IrAg2CuAl4 (P3m1), +0.8% uniaxial strain along [11-20] by OFR2 → D(E) averaged from about 0.2 eV below to about 0.2 eV above EF 0.236 states/eV per atom
intermetallic Ti3Nb2Pd (P4/mmm) by HSE06 → D(E) averaged from about 0.2 eV below to about 0.2 eV above EF 1.008 states/eV per atom
Ti3Sn (Pm-3m), +0.8% biaxial strain in the (001) plane by PBEsol → D(E) averaged from about 0.2 eV below to about 0.2 eV above EF 1.464 states/eV per atom, mean carrier speed at the Fermi energy 2.005 10⁵ m/s, strain energy 0.306 meV atom⁻¹, average in-plane stress (tensile positive) 0.235 GPa
Ga (Cmcm) by LDA+SOC → D(E) averaged from about 0.2 eV below to about 0.2 eV above EF 0.356 states/eV per atom, mean carrier speed at the Fermi energy 13.82 10⁵ m/s
Y2C electride by rSCAN → D(E) averaged from about 0.2 eV below to about 0.2 eV above EF 0.783 states/eV per atom, mean carrier speed at the Fermi energy 2.221 10⁵ m/s
AlSi (P21/m) by r2SCAN → D(E) averaged from about 0.2 eV below to about 0.2 eV above EF 0.302 states/eV per atom, mean carrier speed at the Fermi energy 11.89 10⁵ m/s, intraband plasma frequency ωp (isotropic average) 9.136 eV, mean ρ0 × λ over crystal directions 8.286 10⁻¹⁶ Ω m²
intermetallic Ta3Rh5 (Amm2) by HSE12 (remark: doubtful: the average over energy may be far from the value at the Fermi level itself, and can even change the other way) → D(E) averaged from about 0.2 eV below to about 0.2 eV above EF 0.467 states/eV per atom
intermetallic Ni2Ga2Sn (P-3m1) by r2SCAN → D(E) averaged from about 0.2 eV below to about 0.2 eV above EF 0.236 states/eV per atom
intermetallic Au5AgZn (P4/mmm) by r2SCAN → D(E) averaged from about 0.2 eV below to about 0.2 eV above EF 0.259 states/eV per atom
SnPbGe2 (Pmc21) by r2SCAN → D(E) averaged from about 0.2 eV below to about 0.2 eV above EF 0.065 states/eV per atom, Hill shear modulus 29.41 GPa, Hill-averaged Young's modulus 73.30 GPa, isotropic Poisson ratio (VRH) 0.246, longitudinal sound speed in the polycrystalline material 3.675 km s⁻¹, transverse sound velocity vt of the polycrystalline aggregate 2.133 km s⁻¹
intermetallic TaNi5 (P-62m), -1.5% uniaxial deformation along [0001] by r²SCAN+SOC → D(E) averaged from about 0.2 eV below to about 0.2 eV above EF 0.730 states/eV per atom, strain energy 2.552 meV atom⁻¹, uniaxial stress (+ tensile, − compressive) -4.792 GPa
LiIr2Ge2 (lithium iridium germanide) (I4/mmm) by r2SCAN → D(E) averaged from about 0.2 eV below to about 0.2 eV above EF 0.396 states/eV per atom, Hill shear modulus 31.68 GPa, Hill-averaged Young's modulus 87.82 GPa, elastic modulus C11 205.6 GPa, elastic modulus C12 100.6 GPa, elastic modulus C13 87.98 GPa
intermetallic Ti4RhPd (P4/mmm), under biaxial strain of -3% in the (001) plane, other dimensions fixed by PBEsol → D(E) averaged from about 0.2 eV below to about 0.2 eV above EF 0.618 states/eV per atom, strain energy 33.87 meV atom⁻¹, average in-plane stress (tensile positive) -12.86 GPa
fluorite-type NiSi2, (110) in-plane biaxial strain of +2.25% by PBEsol → D(E) averaged from about 0.2 eV below to about 0.2 eV above EF 0.312 states/eV per atom, mean carrier speed at the Fermi energy 6.486 10⁵ m/s, strain energy 9.511 meV atom⁻¹, average in-plane stress (tensile positive) 5.233 GPa
intermetallic Zr2ZnAl (P4/mmm) by HSE06 → D(E) averaged from about 0.2 eV below to about 0.2 eV above EF 0.718 states/eV per atom, mean carrier speed at the Fermi energy 3.499 10⁵ m/s
HgO (mercury oxide) (R3m) by HSE06 → D(E) averaged from about 0.2 eV below to about 0.2 eV above EF 0.045 states/eV per atom